Calculated properties

At the PBEsol on HSE06 geometries level, interstitial C (charge -1; spin moment 1 μB; 2.2 Å into the 4H-SiC from the interface at the C face (000-1) of 4H-SiC; nearest its centre are C at 0.0 Å, C at 1.5 Å and C at 1.5 Å) in a stack of SiO2 on the polar faces of 4H-SiC (remark: atoms' shifts narrowly missed their lab check; one small model of the interface) shows a defect-induced C 1s XPS binding energy shift in the initial-state approximation for the one atom of the higher-valued of 2 types located 2.6 Å from the center of the defect of -0.44 eV, an initial-state contribution to the defect-induced Si 2p binding-energy shift of an atom 2.7 Å from the defect's center of -0.35 eV, an initial-state contribution to the defect-induced Si 2p binding-energy shift of an atom 2.8 Å from the defect's center of -0.66 eV, an initial-state contribution to the defect-induced C 1s binding-energy shift of an atom 2.9 Å from the defect's center of -0.52 eV, an initial-state contribution to the defect-induced Si 2p binding-energy shift of an atom 2.9 Å from the defect's center of -0.53 eV and an initial-state contribution to the defect-induced Si 2p binding-energy shift of an atom 3.0 Å from the defect's center of -0.38 eV.